{"compound": "SnSc2Te4", "system": "isolated sheet", "method": "revPBE", "electron affinity (EA) [eV]": 4.40}
{"compound": "In5GaSe6", "system": "isolated sheet, +3% biaxial strain in its plane", "method": "BLYP", "electron affinity (EA) [eV]": 4.34}
{"compound": "Bi5SbSe9", "system": "isolated sheet", "method": "DFT (PBE)", "electron affinity (EA) [eV]": 5.07}
{"compound": "LaOBiS2", "system": "sheet", "method": "DFT (PBEsol)", "electron affinity (EA) [eV]": 4.50}